First-principles data

* Nb2MoO6 in P42/mnm: r2SCAN+rVV10 mass density 6.00 g/cm^3, decomposition energy (negative if stable) 44 meV/atom, cohesive energy E_c 6.67 eV/atom